compound  symmetry  case  method  calculated min. direct gap [eV]
C₆H₁₈SSi₂  C2/c  under 2 GPa  DSH  8.260
Mg₃N₄W  C2/m  biaxially strained by +0.5% in the (001) plane  PBEsol  2.485